Computed values

Compound & System & Functional & Remark & Short lattice constant of the pseudocubic cell [Å] & Intermediate edge length of the pseudocubic cell [Å] & Maximum pseudocubic lattice parameter [Å] \\
\hline
m-Hf$_{0.5}$Zr$_{0.5}$O$_2$ (space group P21/c) with substitutional La at 3.12% and Al at 3.12% of cation sites plus charge-compensating vacancies at 1.56% of O sites & σ = 0, single SQS configuration, Hf$_{15}$Zr$_{15}$LaAlO$_{63}$ & HSE & not checked against measurements & 5.141 & 5.176 & 5.323 \\